Simulation summary

| Compound | Symmetry | Theory | Remark | Result |
|---|---|---|---|---|
| Rb2SrZnBi2 | No. 166 | HSE06 | - | atomic volume 41.5 Å3/atom |
| Y6C2I7 | No. 12 | r²SCAN+rVV10 | - | ħω_p (max) 2.33 eV; maximum-to-median ratio of the three principal plasma frequencies 4.8 |
| Si7As | No. 215 | r²SCAN | - | r2SCAN resistivity of a square wire of width 8 nm at 300 K 53.0 μΩ·cm |
| Ba3Lu2O5Te | No. 123 | r²SCAN | without LO-TO splitting | highest phonon wavenumber at q = 0 (without LO–TO splitting) 702 cm-1 |